crystal  space group  case  functional  remark  result
(101) face of α-cristobalite (SiO<sub>2</sub>) bearing 4.9 chlorine atoms per square nanometer  -  tricarbonyl(trimethylenemethane)ruthenium adsorbed, cell footprint 1.63 nm²  rev-vdW-DF2//r2SCAN+rVV10  not checked against measurements  E<sub>ads</sub> of the molecule (negative = bound) -0.37 eV
Mo  Im-3m  biaxial tension, ε<sub>xx</sub> = ε<sub>yy</sub>, σ<sub>zz</sub> = 0, z ⊥ (111)  r²SCAN  past the first instability in r2SCAN  lowest vibrational frequency of a small supercell biaxially strained by 6% (rigid translations removed, imaginary shown as negative) -0.83 THz; lowest vibrational frequency of a small supercell biaxially strained by 10% (rigid translations removed, imaginary shown as negative) -3.24 THz; lowest vibrational frequency of a small supercell biaxially strained by 16% (rigid translations removed, imaginary shown as negative) -4.25 THz
Au cluster with 4 atoms on Ir(111)  -  lowest-energy structure found, unreacted with the surface  PBEsol  the same calculation in r2SCAN+rVV10 missed its lab check; a larger cell may hold a lower, longer shape  E<sub>b</sub> = [n E<sub>adatom</sub>/slab − E<sub>cluster</sub>/slab − (n − 1) E<sub>slab</sub>]/n 0.20 eV; E<sub>detach</sub> (one atom to an isolated adatom) 0.36 eV; E<sub>f</sub>/atom, referenced to the bulk metal 0.17 eV; E<sub>bind</sub> per atom, free-atom reference (positive = stable) 3.56 eV; binding energy relative to separate adsorbed clusters of 2 and 2 atoms (positive if bound) 0.45 eV
a-InGaZnO (In:Ga:Zn = 4:2:3)  -  Zn atom (bonded to 3 O; 3.77 Å from the defect) at interstitial H (charge -1; as H on metal; nearest metals Zn at 1.6 Å, Zn at 2.0 Å, Ga at 2.5 Å, In at 3.2 Å and In at 3.2 Å)  HSE06 on r2SCAN geometries  such values missed their lab check; a learned potential made the glass; usually not the lowest form at this charge  ⁶⁷Zn NQCC (C_Q) 52.1 MHz
CO adsorbed on Rh(111) precovered with 6.0 O per nm²  -  1.01 nm² cell  rev-vdW-DF2  -  shortest adsorbate-to-substrate C–Rh bond distance 1.84 Å; r(C–O) within the adsorbate 1.15 Å
surface step Al(CH<sub>3</sub>)<sub>2</sub>* + TiCl<sub>4</sub>* → Al(CH<sub>3</sub>)<sub>2</sub>Cl* + TiCl<sub>3</sub>* on the aluminum-terminated (110) face of Al<sub>3</sub>Ti  -  -  harmonic transition-state theory on RPBE//rev-vdW-DF2  further bonds break past the saddle  log10 of the forward rate constant in s⁻¹ at 200 °C, per site at unit coverages 6.3; log10 of the forward rate constant in s⁻¹ at 300 °C, per site at unit coverages 7.4; log10 of the forward rate constant in s⁻¹ at 400 °C, per site at unit coverages 8.2
AlN(10-10), with one NH2 on each top Al and one H on each top N  -  reaction N-AlCl2* + NH3 → N-AlCl(NH2)* + HCl (co-reactant's ligand exchange; following N-H* + AlCl3 → N-AlCl2* + HCl; the grafted Al is bonded to one N and two NH2 of the surface), 0.93 nm² cell  transition-state theory on HSE06-D3(BJ)//r2SCAN+rVV10  r2SCAN+rVV10 missed its lab check on barriers; a higher saddle may lie on the way; the products lie above the transition state  lg(r/s⁻¹) per free surface site, gas → TS, 1 Torr, 100 °C -4.9; lg(r/s⁻¹) per free surface site, gas → TS, 1 Torr, 200 °C -3.5; lg(r/s⁻¹) per free surface site, gas → TS, 1 Torr, 300 °C -2.6; lg(r/s⁻¹) per free surface site, gas → TS, 1 Torr, 400 °C -1.9; log₁₀ of the first-order rate constant for reaction from the adsorbed state, in s⁻¹, at 100 °C -0.6; log₁₀ of the first-order rate constant for reaction from the adsorbed state, in s⁻¹, at 200 °C 2.0
amorphous phase of InGaZnO<sub>4</sub> (3 K/ps quench)  -  In atom (bonded to 5 O; to 6 O without the defect; 2.53 Å from the defect) at an O vacancy (charge 0; the missing O was bonded to 1 In, 1 Ga and 2 Zn; nearest metals Ga at 1.6 Å, Zn at 1.9 Å, Zn at 2.5 Å, In at 2.5 Å and Ga at 3.5 Å)  LAK on r2SCAN geometries  such values missed their lab check, which had only other elements; a learned potential made the glass  ¹¹⁵In quadrupole coupling C_Q (eQV_zz/h) -437 MHz
(La, Al) co-doped Ruddlesden-Popper Sr<sub>3</sub>Ti<sub>2</sub>O<sub>7</sub> (1 La on Sr sites and 1 Al on Ti sites per 2 formula units)  -  lowest arrangement found, stress-free, space group Amm2  DD-PBE0 on r2SCAN+rVV10 geometries  not checked against measurements  computed VBM–CBM gap 3.75 eV
LaNi<sub>2</sub>Si  R-3m  DFT-r2SCAN optimised crystal structure  r²SCAN  -  mean Fermi velocity v<sub>F</sub> 5.92 ×10⁵ m/s
gas-phase dissociation Nb(O)Me⁺ → NbO⁺ + CH3  -  -  ωB97M-V//ωB97X-D3(BJ)  not checked against measurements  E<sub>diss</sub> at 0 K 2.37 eV
Au(100) + 11.9 Br/nm² (adsorbed on the bare surface)  -  simulation cell with a 1.34 nm² cross-section parallel to the surface  r2SCAN+rVV10  a rebuilt layer, which a real surface needn't reach  average Bader charge, before surface modification, on surface Au atoms that receive 1 added Br -0.02 e; mean Bader charge of surface Au bonded to 1 added Br, after modification 0.11 e; d<sub>bb</sub>(Au–Au), mean over intact back bonds, before modification, surface Au bonded to 1 added Br 2.893 Å; average backbond length to Au after the modification for surface Au bound to 1 of the added Br (intact backbonds only) 2.879 Å
Si-O bond cleavage in Si(OH)F<sub>2</sub>-OH by HF in aqueous solution  -  3 additional explicit water molecules, 1 M etchant, associative mechanism  LC-ωPBE-D3(BJ)/SMD//B3LYP-D4  this method missed its lab check  relative Gibbs energy of the pre-reactive complex (25 °C, separated reactants as zero) 16.0 kJ mol⁻¹; Gibbs free energy difference ΔG at 25 °C of transition state 1 (Si-F formation accompanied by H transfer) with respect to the sum of the isolated reactants 34.7 kJ mol⁻¹; free-energy difference at 25 °C (first intermediate, an adduct, minus separated reactants) 12.9 kJ mol⁻¹; Gibbs free energy of the second transition state (H transfer) relative to the separated reactants at 25 °C 11.3 kJ mol⁻¹; ΔG(separated reactants → adduct Int2) at 25 °C 10.5 kJ mol⁻¹; product-complex free energy at 25 °C, referenced to the free reactants 6.9 kJ mol⁻¹
BHI2 adsorbed on Cu(111)  -  -  optB88-vdW//rev-vdW-DF2  the same calculation in rev-vdW-DF2 missed its lab check; some starts fell apart, so it may be short-lived  ΔE<sub>ads</sub> (negative for stable adsorption) -0.69 eV; formation energy referenced to gas-phase HI, BH<sub>3</sub> and H<sub>2</sub> -1.95 eV
O-deficient site (V_O) with added H close to the a-HfO<sub>2</sub>/a-InGaZnO<sub>4</sub> interface  -  depth in a-InGaZnO<sub>4</sub> = 1.0 Å, relative to interface 1  HISS  one site in one model; shallow levels aren't counted; the passivant doesn't stay bonded at the defect; includes a wider rearrangement of the stack  lowest-formation-energy charge state across the whole amorphous InGaZnO<sub>4</sub> band gap 3 e
isolated S⁰–Os⁰ atom pair  -  lowest-energy state found, with respect to the isolated atoms  scalar-relativistic CCSD(T)  not checked against measurements; lacks spin-orbit coupling, which matters here  V(r = 1.6 Å) 1.737 eV; V(r = 1.8 Å) -2.609 eV; V(r = 2 Å) -3.994 eV